Simulation summary

formula, symmetry, case, theory, separation of the calcium–oxygen neighbours most extended by the load when sheared to 17.5% strain [Å]
CaO, Fm-3m, "in shear on (111) along [11-2], other stresses relaxed", r²SCAN, 2.525